DFT results

Within LAK on r2SCAN geometries, a Zn atom (neighbours O at 1.90, 2.01 and 2.17 Å; H at 1.63 Å; nearest metal Zn at 2.62 Å; 1.63 Å from the defect) at an O vacancy holding two H (charge 0; as two H on metals; the missing O was bonded to 1 Ga and 3 Zn; nearest metals Ga at 1.6 Å, Zn at 2.1 Å, Zn at 2.2 Å, Zn at 3.0 Å and Zn at 3.5 Å) in amorphous Ga-Zn oxide (Ga:Zn = 1:5) (remark: such values missed their lab check; a learned potential made the glass; includes a lasting rearrangement of the glass) is found to have a ⁶⁷Zn C_Q of 39.9 MHz and a quadrupolar asymmetry of 0.71.

A Zn atom (bonded to 4 O; 3.61 Å from the defect) (the higher in coupling of 2 such) at an O vacancy holding two H (charge 0; as two H on metals; the missing O was bonded to 2 Ga and 1 Zn; nearest metals Zn at 1.7 Å, Ga at 2.3 Å, Ga at 2.3 Å, Zn at 3.4 Å and Ga at 3.4 Å) in amorphous Ga-Zn-O with Ga:Zn = 1:2 was studied in LAK on r2SCAN geometries (remark: such values missed their lab check; a learned potential made the glass), where its ⁶⁷Zn C_Q equals 27.4 MHz.

Within LAK on r2SCAN geometries, a Zn atom (bonded to 4 O and 1 H; to 4 O without the defect; 1.74 Å from the defect) at an O vacancy with one H 2.2 Å away (charge -1; as H on metal; the missing O was bonded to 1 In and 3 Zn; the metals nearest to the vacant site are Zn at 1.6 Å, In at 1.9 Å, Zn at 2.1 Å, Zn at 2.2 Å and Zn at 3.2 Å) in amorphous In-Zn-O with In:Zn = 1:3 (remark: such values missed their lab check; a learned potential made the glass; the structure isn't a minimum in HSE06; it may ionize in a larger cell; metals trap two of the electrons, and in HSE06 such forms are almost never as stable as charge +1) is found to have a ⁶⁷Zn C_Q of 16.4 MHz.

A Zn atom (bonded to 4 O and 1 H; to 4 O without the defect; 1.96 Å from the defect) at interstitial H (charge -1; as H on metal; nearest metals Zn at 1.7 Å, Zn at 2.0 Å, In at 2.0 Å, In at 2.8 Å and Zn at 3.3 Å) in amorphous In-Zn oxide (In:Zn = 1:2) was studied in HSE06 on r2SCAN geometries (remark: such values missed their lab check; a learned potential made the glass; it may ionize in a larger cell; usually not the lowest form at this charge), where its ⁶⁷Zn C_Q equals -19.2 MHz.

A Zn atom (bonded to 4 O at 1.98 to 2.05 Å) in amorphous In-Ga-Zn oxide (In:Ga:Zn = 5:1:6) (defect-free, quenched sample 7) was studied in DFT-r2SCAN (remark: such values missed their lab check; a learned potential made the glass; the sign means little, as η is near 1), where its ⁶⁷Zn C_Q equals 13.7 MHz and its quadrupolar asymmetry equals 0.92.

A Zn atom (bonded to 4 O; 3.22 Å from the defect) at an O vacancy holding one H (charge -1; as H on metal; the missing O was bonded to 1 In and 3 Zn; nearest metals Zn at 1.8 Å, Zn at 2.0 Å, Zn at 2.2 Å, In at 2.7 Å and Zn at 3.0 Å) in amorphous In-Zn oxide (In:Zn = 1:5) was studied in HSE06 on r2SCAN geometries (remark: such values missed their lab check; a learned potential made the glass; it may ionize in a larger cell; metals trap two of the electrons, and in HSE06 such forms are almost never as stable as charge +1; includes a lasting rearrangement of the glass), where its ⁶⁷Zn C_Q equals 18.7 MHz.